compound	system	functional	remark	result
solution-phase oxidation of the Si-Si linkage of SiF3-SiF3 (a molecular cluster representing silicon) by HO2⁻ in water	with 3 more explicit water molecules and 1 mol dm⁻³ etchant, oxidation in more than one step, not the most favourable route found	PBE0-D3(BJ)/SMD//B3LYP-D4	this method missed its lab check	Gibbs energy barrier at 25 °C (largest rise from the reactants or any minimum reached first) 28.8 kJ/mol
aqueous In-P scission with OH⁻ as the etching species (In(OH)2(H2O)-PH2 cluster for InP)	3 additional explicit water molecules, 1 M etchant, hydrolysis	r2SCAN-D4/SMD//B3LYP-D4	this method missed its lab check; the metal has fewer neighbors than in many solids, so may react far more easily than its film; the metal may hold too few waters; ωB97M-V's barriers on metals are below measured ones	Gibbs energy barrier at 25 °C (largest rise from the reactants or any minimum reached first) 100.2 kJ/mol; log10 of the Eyring rate per bond in s⁻¹ (25 °C, 1 mol/L of etchant) -4.8
breaking of the Si-B bond in SiH2(OH)-BH3⁻ by NH2O⁻ in aqueous solution, with the anion as a cluster model of boron-doped silicon	direct reaction in 1 M etchant without forming an adduct, 3 extra explicit solvent waters	PBE0-D3(BJ)/SMD//B3LYP-D4	this method missed its lab check; continuum solvation is poor at so high a charge	Gibbs energy barrier at 25 °C (largest rise from the reactants or any minimum reached first) 116.9 kJ/mol; log10 of the Eyring rate per bond in s⁻¹ (25 °C, 1 mol/L of etchant) -7.7
aqueous cleavage of the Si-Si bond of SiH(OSiH3)2-SiH3 (a cluster model of silicon's native oxide) by water (helped by NH3)	1 M etchant, 3 more waters treated explicitly, associative channel, distinct from the lowest-lying path found	ωB97M-V/SMD//B3LYP-D4	this method missed its lab check	Gibbs energy barrier at 25 °C (largest rise from the reactants or any minimum reached first) 51.6 kJ/mol